First-principles data

Task: estimate the MACE-MPA-0 (machine-learned potential) result for monoclinic Ti₃Nb₂Ru₅ (space group P2/m) (ε_[100] = +1.6%, uniaxial).
Answer: E_strained − E_unstrained 2.243 meV per atom and uniaxial stress (tension positive) 2.912 GPa